First-principles data

formula & symmetry & system & theory & remark & isotropic hyperfine parameter a(⁶⁹Ga) [MHz] & ⁶⁹Ga anisotropic hyperfine parameter b (A∥ = a + 2b) [MHz] \\
\hline
hexagonal GaN & - & defect pair of a Zn substitutional on Ga and a Mg substitutional on Ga, charge -1, spin 1/2, about C1 symmetry, nucleus: Ga with 4 N at 1.92 to 1.96 Å, 3.64 Å from the atom with the most spin & PBEsol on HSE06 geometries & the isotropic part lacks core polarization & -22.5 & 0.67 \\
zincblende GaP & F-43m & Sn substitutional on P, charge 0, spin 1/2, about C1 symmetry, nucleus: Ga with 3 P at 2.35 to 2.36 Å and 1 Sn at 2.52 Å, 2.52 Å from the atom with the most spin & DD-PBE0 on HSE06 geometries & the isotropic part lacks core polarization & -39.6 & -0.68 \\